Computed values

Ni<sub>3</sub>Sb<sub>2</sub>As<sub>2</sub> (P2<sub>1</sub>/c, No. 14) / PET-OMat-S (machine-learned potential) / compression modulus: 101 GPa
AlInBP<sub>3</sub> (P3m1, No. 156) / GGA-PBEsol / compression modulus: 87 GPa
SnGaCu (R-3m, No. 166) / PET-OMAD-S (machine-learned potential) / compression modulus: 71 GPa
Ni<sub>4</sub>Pt<sub>3</sub>Co<sub>3</sub>Fe<sub>2</sub> (P-1, No. 2) / EAM (force field) / compression modulus: 189 GPa
YSc2S3 (P-3m1) / SevenNet-0 (machine-learned potential) / compression modulus: 91 GPa
AlAuCaSr (Amm2, No. 38) / GGA-PBEsol / compression modulus: 35 GPa
CuCo (P4/nmm, No. 129) / GGA-PBEsol / compression modulus: 191 GPa
AgMgBaGe<sub>2</sub> (I-4m2, No. 119) / GGA-PBEsol / compression modulus: 57 GPa
Nb<sub>2</sub>Ti<sub>5</sub>HfN<sub>8</sub> (I4/mmm, No. 139) / GGA-PBEsol / compression modulus: 304 GPa
La<sub>3</sub>P<sub>2</sub>S (P-3m1, No. 164) / GGA-PBEsol / compression modulus: 82 GPa
BeCd2SeTe2 (I-4m2) / GGA-PBEsol / compression modulus: 50 GPa
Be<sub>4</sub>LiNa<sub>3</sub>Sb<sub>4</sub> (I4mm, No. 107) / PET-OMAD-S (machine-learned potential) / compression modulus: 30 GPa